| Formula | Space group | System | Method | Defect formation energy for a midgap Fermi level, minimized over the allowed atomic chemical potentials [eV] |
|---|---|---|---|---|
| Ca₂ZnN₂ | I4/mmm, tetragonal | sodium incorporated on the calcium sublattice | the study of a defect (r2SCAN+rVV10, against HSE06's band edges) | 1.39 |